First-principles data

Formula & Symmetry & System & Method & Remark & Result \\
\hline
TaN & P-62m & Ar migration by the interstitial mechanism, on the way Ar takes a site of N and pushes that atom out, at the highest saddle for diffusion along [001], Ar next to 4 Ta and 2 N, host Ta/N displaced off the lattice sites & DFT-r2SCAN & - & lowest of the three local vibrational mode energies of Ar (host atoms fixed) 23 meV; Ar LVM energy (middle of 3 modes, fixed host) 25 meV; highest vibrational mode energy ħω of Ar (host atoms fixed) 61 meV \\
MgZnO2 (Pmc21) with W on 3.12% of the Mg sites (6.6×10²⁰ cm⁻³) & - & ordered alloy, periodic array of neutral dopants, at the undoped r2SCAN lattice, site symmetry m, no spin-orbit coupling & DFT-r2SCAN & not checked against measurements; another form is close in energy, and other methods may prefer it & impurity scattering potential for electrons (rms matrix element times cell volume) at q = 0.56 Å⁻¹ and 0.78 eV from the conduction band edge 120 eV Å³ \\
4H-SiC & P63mc & S on C's site next to interstitial C, 4H polytype, charge +1, spin 1/2, on the hexagonal site of C, about C1 symmetry, nucleus: Si with 4 C at 1.73 to 1.89 Å, 1.73 Å from the atom with the most spin & DFT-HSE06 & - & atomic spin population (Voronoi partitioning) 0.020 electrons; PAW-sphere s spin population of the atom -0.003 electrons; integrated p spin density inside the atomic PAW sphere -0.008 electrons; N$_{d}$↑ − N$_{d}$↓ in the atom's PAW sphere 0.016 electrons \\
Al$_{7}$GaN$_{8}$ & Cm & interstitial Ar (Ar$_\text{i}$), alloy with an ordered atomic arrangement & r²SCAN with HSE06 band edges & the carriers may be the host's own; a lower state may be missing; a further charge may be stable & minimum stable charge q$_{min}$ 0.00 e \\
ZnO (zinc(II) oxide) & - & Mo dopant on a Zn site (MoZn), spin-polarized, total moment 1 μB at charge state +3 and 2 μB at charge state +2 & DFT-HSE06 & such barriers missed their lab check, and real ones can be far lower & Marcus barrier for conduction-band electron capture by the +3 charge state 0.04 eV; hole capture barrier from Marcus theory (initial charge state +2) 0.00 eV \\
sinoite (disilicon dinitride oxide) & - & pair made of an O vacancy and a B dopant on a Si site (VO–BSi), ground-state configuration in each charge state & DFT-r2SCAN & the supercell may bias an open shell's anisotropy; not checked against measurements & lowest eigenvalue of the elastic dipole tensor in charge state 0 (positive for lattice expansion) -6.4 eV; P$_{2}$ (q = 0), elastic dipole tensor eigenvalue with P$_{1}$ ≤ P$_{2}$ ≤ P$_{3}$ (positive for expansion) -3.6 eV; maximum eigenvalue of the elastic dipole tensor P$_{ij}$ for q = 0 (positive = expansive) 0.4 eV \\
V_GaH_2 complex near the Al$_{2}$O$_{3}$/GaN(0001) interface & - & 3.4 Å deep in GaN, interface 1, Ga-face (0001) GaN/Al$_{2}$O$_{3}$ & HISS & one site in one model; the defect moves or rebonds away from this site; includes a wider rearrangement of the stack; not checked against measurements & energy change upon passivation, with atoms supplied by or released as H$_{2}$ molecules and the Fermi energy at the center of the GaN bandgap (negative when exothermic) -5.05 eV \\
freestanding WSe$_{2}$ monolayer with adsorbed Si$_{2}$Cl$_{6}$ & - & undissociated, 0.66 molecules/nm² & r²SCAN+rVV10 & - & substrate deformation energy E$_{def}$,sub 0.00 eV; E$_{def}$(adsorbate) 0.07 eV; interaction energy (E$_{int}$) of the distorted fragments, adsorbate and surface -0.54 eV; nonlocal vdW term of the adsorption energy -0.44 eV \\
m-zirconium oxide & - & pair made of a Ta dopant on a Zr site and a Cl dopant on an O site (TaZr–ClO), q = -1, S = 1/2, 3-fold coordinated O site with a mean Zr–O distance of 2.09 Å, approximate C1 symmetry & DFT-HSE06 & this charge is never the stable one & total spin-up minus spin-down population of the Cl atoms 0.03 electrons; total spin-up minus spin-down population of the O atoms 0.23 electrons; total spin-up minus spin-down population of the Ta atoms 0.71 electrons; total spin-up minus spin-down population of the Zr atoms 0.03 electrons \\
WSSe (S-W-Se upward) sliding atop WSSe (Se-W-S upward) from AbA BcB to AbA CaC stacking & - & vertical pressure P$_{z}$ = 4 GPa, site labels in bottom-up order, uppercase anions & optB86b-vdW & not checked against measurements; sensitive to the choice of valence shells & E$_{DW}$ (shear wall, FK model) 1.525 eV/nm; tensile domain-wall energy per unit length in the FK model 2.400 eV/nm; width of a tensile domain wall in the Frenkel–Kontorova model 4.16 nm \\
polar orthorhombic (Pca21) HfO$_{2}$ with Ba on 6.25% of the cation sites and Ta on 12.5% of the cation sites & - & unstressed, one Hf$_{26}$Ta$_{4}$Ba$_{2}$O$_{64}$ SQS, uniform polarization inversion, polar → tetragonal → reversed polar & DFT-r2SCAN & not checked against measurements; the tetragonal structure is no minimum here, so the path may pass by others & E$_{reversed}$ − E$_{initial}$ (dopants fixed in place) -18.5 meV per formula unit; spontaneous polarization P$_{s}$ (half the switched charge along c) 49.9 μC/cm2 \\
HCl-modified hydroxylated m-HfO$_{2}$($\bar{1}$11) (2.3 terminal + 2.3 bridging OH/nm², plus 0.8 HCl/nm²) & - & recoil ejection of HfCl from the surface, recoil: 14.87 eV to whole HfCl, direction: outward normal, Hf-O bonds to surface: 6, depth of group's Hf below highest atom: 2.41 Å, cell: 1.31 nm², temperature: 0 K, one trajectory & r²SCAN molecular dynamics & may be off, as the trajectory didn't conserve energy well & change in potential energy ΔU at t = 176.8 fs 10.86 eV; change in potential energy ΔU at t = 229.3 fs 11.63 eV; change in potential energy ΔU at t = 289.3 fs 11.48 eV; change in potential energy ΔU at t = 361.3 fs 11.45 eV \\
lone V adatom on F/Si(111) with every first-layer Si atom bearing one F & - & - & transition-state theory on HSE06//r²SCAN+rVV10 with r²SCAN+rVV10's prefactor & the same calculation in r2SCAN+rVV10 missed its lab check on barriers; the program warned about an electronic state; an idealized termination & adatom hop rate per path along the easy diffusion direction at 25 °C 1.5e+09 s⁻¹; adatom hop rate per path along the easy diffusion direction at 100 °C 7.2e+09 s⁻¹; adatom hop rate per path along the easy diffusion direction at 250 °C 4.5e+10 s⁻¹; adatom hop rate per path along the easy diffusion direction at 400 °C 1.2e+11 s⁻¹ \\
uncovered (111) face of rhodium & - & O atom (bonded to C; O-C 1.15 Å; one of 2 alike) of intact adsorbed dicobalt hexacarbonyl tert-butylacetylene, coverage = 1.01/nm2 & r²SCAN on r²SCAN+rVV10 geometries & partly dissociated, with a bond stretched by over 18%; at best metastable, as a reacted form is lower; a charge-transfer final state, so the main line may lie higher & QTAIM charge of O in the presence of the core hole, including the hole's charge -0.71 e; Bader electron gain ΔN of the adsorbate in response to core ionization (overestimates the transferred charge) 0.95 \\
reaction in which H$_{2}$SO$_{5}$ oxidizes the Si-Si bond of the silicon model cluster Si(SiH$_{3}$)(OH)$_{2}$-SiH$_{3}$ in water & - & 3 extra waters included explicitly, relative to the preassociated etchant at 1 M, single-step oxidation path & ωB97M-V/SMD//B3LYP-D4 & this method missed its lab check & overall free-energy barrier ΔG‡ (25 °C, largest climb from the reactants or any earlier minimum) 93.6 kJ mol⁻¹; log10(k$_{Eyring}$/s⁻¹) per bond at 25 °C with 1 mol/L pre-associated etchant -3.6 \\
gas-phase reaction HfH$_{3}$(CH$_{3}$O) + H$_{2}$ → HfH$_{4}$ + CH$_{3}$OH & - & - & ωB97X-D3(BJ) & - & d(Hf–H) of the new bond in the first product 1.85 Å; Mayer bond order of the first product's new hafnium–hydrogen bond 0.96; Hirshfeld atomic charge of hafnium in product 1 0.76 e; H–O internuclear separation for the new bond in the second-listed product 0.96 Å; Mayer bond order of the new H-O bond in the second product 0.98 \\